HSE06-D3(BJ) on r2SCAN+rVV10 geometries run on parallel bilayer of GaSe-type InS on SnSe2 midway between AbC AbbA and AbC BccB stacking, sites lettered from the bottom, anions in capitals, strained to a common lattice (remark: not checked against measurements; sensitive to the layer spacing, which this method didn't relax) finished: energy relative to AbC AbbA stacking = 28.38 meV per unit cell
HSE06-D3(BJ) on r2SCAN+rVV10 geometries run on bilayer of GaSe-type Ga2SSe (Se-Ga-Ga-S from the bottom) on HfS2 in AbC BccB stacking, sites lettered from the bottom, anions in capitals, strained to a common lattice (remark: not checked against measurements; sensitive to the layer spacing, which this method didn't relax) finished: energy relative to AbC AbbA stacking = 15.44 meV per unit cell
HSE06-D3(BJ) on r2SCAN+rVV10 geometries run on a parallel bilayer of GaSe-type AlS on HfS2 in AbC CaaC stacking, sites lettered from the bottom, anions in capitals, strained to a common lattice (remark: not checked against measurements; sensitive to the layer spacing, which this method didn't relax) finished: energy relative to AbC AbbA stacking = 95.57 meV per unit cell